Computed values

crystal	space group	case	functional	remark	work function [eV]	expt.
Fe2SSe	-	freestanding sheet	DFT-PBE	doubtful	4.82	-
2H-Ag	-	(0001) surface plane, 7.2 Å thick film	DFT-PBE	-	4.51	Ag (Fm-3m): work function 4.64 eV
NbVP2	Imm2	(0 1 0) surface plane, 6.6 Å thick film	DFT-PBE	-	4.27	-
body-centered tetragonal In	-	(0 0 1) surface plane, 18.3 Å thick film	DFT-PBE	-	3.93	In (I4/mmm): work function 4 eV
Sr2PtAgAs2	P-6m2	(11-20) surface, 6.5 Å film	DFT-PBEsol	-	3.84	-
CaF2-type NiSi2	-	(1 1 0) surface plane, 15.2 Å thick film	DFT-r2SCAN	-	4.65	NiSi2 (Fm-3m): work function 5.03 eV
TaNbN2	Imm2	(100) surface, 8.8 Å film	DFT-PBEsol	-	4.33	-
ZrTiGeSi3	C2	(1 0 0) surface plane, 6.5 Å thick film	DFT-PBE	-	3.85	-